Formula; Space group; System; Theory; Remark; Net moment [μB/atom]
NiAgO2; -; (100)-oriented slab, slab thickness of about 10 Å, surface indexed in the ordered cell; PBEsol; -; 0.15
AlFe5V4(110); P4/mmm; thickness t = 4.0 Å; r2SCAN+rVV10; doubtful; 0.32
RhNi4; I4/mmm; (110) surface, 3.6 Å film; HSE06; doubtful: the run may have ended in a false, metastable or unconverged electronic or spin state; 1.07
CoLaSb2(100); P4/nmm; thickness t = 8.7 Å; HISS; -; 0.49